Calculations on Ca$_2$PdCuP$_2$ (P$\bar{6}$m2) with DFT (r2SCAN) yield a volume of 19.2 Å³/atom. Calculations on ordered Hf$_{0.5}$Ti$_{0.5}$B$_2$ (P6/mmm) (1 + 1 superlattice) with WC yield a volume of 9.1 Å³/atom. Calculations on YNaSTe (Cmmm) with DFT (r2SCAN) yield a volume of 26.5 Å³/atom. With PET-OMAD-S+D3(BJ) (machine-learned potential), we obtain for ordered Mg$_{0.2}$Cd$_{0.8}$Se (I$\bar{4}$) a volume of 26.8 Å³/atom. With SevenNet-l3i5 (machine-learned potential), we obtain for BaCoSiO$_6$ (P312) (remark: not the ground state) a volume of 13.4 Å³/atom. With r²SCAN+D3(BJ), we obtain for ordered ScSi$_{0.5}$Ge$_{0.5}$Se$_3$ (R3) a volume of 24.5 Å³/atom. With DFT (PBEsol), we obtain for BaGaPO (P3m1) a volume of 21.3 Å³/atom. Calculations on VCuNi (P$\bar{6}$m2) with DFT (PBEsol) yield a volume of 11.5 Å³/atom. With DFT (r2SCAN), we obtain for ZrSi$_4$C$_5$ (P3m1) a volume of 11.5 Å³/atom. Calculations on SrCaSn3O8 (Cm) with MACE-MPA-0+D3(BJ) (machine-learned potential) yield a volume of 14.6 Å³/atom. With hybrid DFT (HSE06), we obtain for BaSrBiSbO6 (Cm) a volume of 15.2 Å³/atom. Calculations on Pt2Co4AlGa5 (I4/mmm) with SevenNet-l3i5 (machine-learned potential) yield a volume of 12.9 Å³/atom. Calculations on Cd$_3$Zn$_3$S$_2$Se$_4$ (P3m1) (+0.8% uniaxial strain along [1-100]) with r²SCAN+D3(BJ)-ATM yield a volume of 24.3 Å³/atom. With DFT (LDA), we obtain for Mg4SnC2Sb (P-6m2) a volume of 17.3 Å³/atom. Calculations on BaAcO2I (I4mm) with MACE-MPA-0 (machine-learned potential) yield a volume of 28.0 Å³/atom. With DFT (r2SCAN), we obtain for NaIrF$_6$ (R$\bar{3}$m) a volume of 13.4 Å³/atom. Calculations on IrPdO4 (Cmmm) (+2.25% biaxial strain in the (001) plane) with SevenNet-0 (machine-learned potential) yield a volume of 11.4 Å³/atom. With DFT (r2SCAN), we obtain for In4BN2Sb3 (R3m) a volume of 22.8 Å³/atom. Calculations on ordered Hg$_{0.5}$Zn$_{0.5}$S$_{0.5}$Se$_{0.5}$ (R3m) with Stillinger-Weber (force field) yield a volume of 23.9 Å³/atom. Calculations on ordered In$_{0.25}$Al$_{0.75}$As$_{0.5}$Sb$_{0.5}$ (R3m) (+1.5% biaxial strain in the (0001) plane) with r²SCAN+SOC yield a volume of 28.1 Å³/atom. With r²SCAN+D4, we obtain for LiZn$_2$GaS$_4$ (I$\bar{4}$2m) a volume of 19.4 Å³/atom. Calculations on BeCdGeS2O2 (C2, monoclinic) with MACE-MPA-0+D3(BJ) (machine-learned potential) yield a volume of 15.6 Å³/atom. With DFT (PBEsol), we obtain for Ag$_8$B$_3$C (Pm$\bar{3}$m) a volume of 14.1 Å³/atom. Calculations on Ba4P2O (Cmce) with hybrid DFT (HSE06) yield a volume of 31.7 Å³/atom.